Simulation summary

r2SCAN+rVV10 gives Ti₅Si₃(101̄0) [P6₃/mcm] grown on CdSe(110) [F4̄3m] (remark: this method failed a lab check: work of separation) an interfacial work of separation of 2.17 J/m².
r2SCAN predicts that F as an interstitial at the interface of PtSi(110) on Si0.5Ge0.5(111) (1.25×10¹⁴ per cm²) (remark: another sort of site lies lower; a lone dopant may differ; an idealized interface; this method failed its lab check) has an interfacial segregation energy relative to bulk Si₀.₅Ge₀.₅ of -1.38 eV, an interfacial segregation energy relative to bulk PtSi of -2.45 eV and an impurity energy difference (PtSi bulk minus Si₀.₅Ge₀.₅ bulk) of 1.07 eV.